Calculated properties

Within r2SCAN+rVV10, Ga3BNAs3 [Cm] (remark: doubtful: it includes the strain energy of another functional's geometry) is found to have a formation enthalpy of -0.15 eV atom⁻¹.
CsSnSb [C2/m] was studied in r2SCAN+SOC, where its DOS within ~0.4 eV of EF equals 0.151 states/eV per atom.
L12 Fe3Ga [Pm-3m] was studied in WC, where its calculated band gap equals 0.00 eV.
Zr6VSb2 [P-62m] was studied in LDA, where its calculated band gap equals 0.00 eV.